Calculated properties

D022 TiAl3; DFT-r2SCAN; atomic volume: 15.7 A^3/atom
Pd2Hg2PbTe (space group Cmcm); DFT-r2SCAN; net spin moment: 0.00 μB per atom